Simulation summary

Crystal; System; Functional; Remark; Cu-Cu bond length (min) [Å]; Longest Cu–Cu bond [Å]; Surface–adsorbate Cu–I bond length [Å]
pristine Cu(111); "surface Cu atom (bonded to 9 Cu, and to I of the adsorbate; level with the adsorbate-free surface's top heavy atom; one of 9 alike) beside reacted SiI4 (split into ISi (on Cu) and 3 × I (on Cu)), adsorbed at an areal density of 1.14/nm²"; r²SCAN+rVV10; other products may be lower; 2.48; 2.54; 2.66